{"compound": "cubic OsTa3", "space_group": "Pm-3n", "method": "r2SCAN meta-GGA", "magnetization M [Bohr magnetons per atom]": 0.00}